{"compound": "non-crystalline Ga-Zn oxide of metal composition Ga:Zn = 1:1", "system": "Zn atom (bonded to 5 O; to 4 O without the defect; 2.54 Å from the defect) at an O vacancy holding two H (charge +2; as one H on metal and a hydroxyl; the missing O was bonded to 2 Ga and 1 Zn; nearest metals Ga at 1.9 Å, Ga at 1.9 Å, Ga at 3.5 Å, Zn at 3.8 Å and Ga at 3.8 Å)", "method": "DFT-r2SCAN", "remark": "not checked against measurements; a learned potential made the glass; includes a lasting rearrangement of the glass; without the cell's charged background, about 0.2 eV higher per unit of positive charge; with the core hole its sign may differ", "initial-state Zn 1s binding-energy shift (relative to its element's mean in the defect-free film) [eV]": 0.37, "initial-state Zn 1s binding-energy shift (relative to the same atom without the defect) [eV]": 0.41}
{"compound": "amorphous InGaZnO4 (cooled at 3 K/ps)", "system": "Zn atom (bonded to 4 O; 2.27 Å from the defect) at an O vacancy (charge +2; the missing O was bonded to 2 In, 1 Ga and 1 Zn; nearest metals Zn at 2.3 Å, Ga at 2.3 Å, In at 2.4 Å, In at 2.4 Å and Zn at 3.7 Å)", "method": "DFT-r2SCAN", "remark": "not checked against measurements; a learned potential made the glass; without the cell's charged background, about 0.2 eV higher per unit of positive charge; with the core hole its sign may differ", "initial-state Zn 1s binding-energy shift (relative to its element's mean in the defect-free film) [eV]": 0.25, "initial-state Zn 1s binding-energy shift (relative to the same atom without the defect) [eV]": 0.00}
{"compound": "non-crystalline In-Zn oxide of metal composition In:Zn = 1:3", "system": "Zn atom (bonded to 4 O; to 5 O without the defect; 2.05 Å from the defect) at an O vacancy (charge +2; the missing O was bonded to 4 Zn; nearest metals Zn at 1.9 Å, Zn at 2.1 Å, Zn at 2.4 Å, Zn at 2.9 Å and Zn at 2.9 Å)", "method": "DFT-r2SCAN", "remark": "not checked against measurements; a learned potential made the glass; without the cell's charged background, about 0.2 eV higher per unit of positive charge; with the core hole its sign may differ", "initial-state Zn 1s binding-energy shift (relative to its element's mean in the defect-free film) [eV]": 0.19, "initial-state Zn 1s binding-energy shift (relative to the same atom without the defect) [eV]": 0.17}
{"compound": "amorphous In-Ga-Zn-O (In:Ga:Zn = 5:1:6)", "system": "Zn atom (bonded to 4 O; 3.03 Å from the defect) at an O vacancy holding one H (charge -1; as H on metal; the missing O was bonded to 2 In and 2 Zn; nearest metals Zn at 1.8 Å, In at 1.9 Å, In at 1.9 Å, Zn at 2.5 Å and Zn at 3.1 Å)", "method": "DFT-r2SCAN", "remark": "not checked against measurements; a learned potential made the glass; the structure isn't a minimum in HSE06; metals trap two of the electrons, and in HSE06 such forms are almost never as stable as charge +1; without the cell's charged background, about 0.2 eV higher per unit of positive charge; with the core hole its sign may differ", "initial-state Zn 1s binding-energy shift (relative to its element's mean in the defect-free film) [eV]": 0.53, "initial-state Zn 1s binding-energy shift (relative to the same atom without the defect) [eV]": 0.23}
{"compound": "amorphous In-Ga-Zn-O (In:Ga:Zn = 1:3:6)", "system": "Zn atom (bonded to 4 O; 3.54 Å from the defect) at an O vacancy (charge 0; the missing O was bonded to 4 Zn; nearest metals Zn at 1.6 Å, Zn at 1.8 Å, Zn at 1.9 Å, Zn at 2.6 Å and Ga at 3.5 Å)", "method": "DFT-r2SCAN", "remark": "not checked against measurements; a learned potential made the glass; with the core hole its sign may differ", "initial-state Zn 1s binding-energy shift (relative to its element's mean in the defect-free film) [eV]": -0.41, "initial-state Zn 1s binding-energy shift (relative to the same atom without the defect) [eV]": 0.01}
{"compound": "amorphous In-Zn oxide (In:Zn = 1:2)", "system": "Zn atom (bonded to 4 O; to 5 O without the defect; 1.80 Å from the defect) at an O vacancy (charge 0; the missing O was bonded to 1 In and 3 Zn; nearest metals Zn at 1.5 Å, Zn at 1.7 Å, Zn at 1.8 Å, In at 2.8 Å and In at 2.9 Å)", "method": "DFT-r2SCAN", "remark": "not checked against measurements; a learned potential made the glass; with the core hole its sign may differ", "initial-state Zn 1s binding-energy shift (relative to its element's mean in the defect-free film) [eV]": 0.50, "initial-state Zn 1s binding-energy shift (relative to the same atom without the defect) [eV]": 0.67}
{"compound": "non-crystalline In-Zn oxide of metal composition In:Zn = 1:5", "system": "Zn atom (bonded to 5 O; 3.98 Å from the defect) at an O vacancy holding one H (charge +1; as H on metal; the missing O was bonded to 4 Zn; nearest metals Zn at 1.9 Å, Zn at 1.9 Å, Zn at 2.1 Å, Zn at 2.6 Å and Zn at 3.2 Å)", "method": "DFT-r2SCAN", "remark": "not checked against measurements; a learned potential made the glass; without the cell's charged background, about 0.2 eV higher per unit of positive charge; with the core hole its sign may differ", "initial-state Zn 1s binding-energy shift (relative to its element's mean in the defect-free film) [eV]": -0.38, "initial-state Zn 1s binding-energy shift (relative to the same atom without the defect) [eV]": 0.12}
{"compound": "non-crystalline Ga-Zn oxide of metal composition Ga:Zn = 1:5", "system": "Zn atom (bonded to 4 O; 2.48 Å from the defect) at interstitial H (charge +1; as a hydroxyl; nearest metals Zn at 2.5 Å, Zn at 2.5 Å, Zn at 2.6 Å, Zn at 2.8 Å and Zn at 2.9 Å)", "method": "DFT-r2SCAN", "remark": "not checked against measurements; a learned potential made the glass; includes a lasting rearrangement of the glass; without the cell's charged background, about 0.2 eV higher per unit of positive charge; with the core hole its sign may differ", "initial-state Zn 1s binding-energy shift (relative to its element's mean in the defect-free film) [eV]": -0.03, "initial-state Zn 1s binding-energy shift (relative to the same atom without the defect) [eV]": 0.28}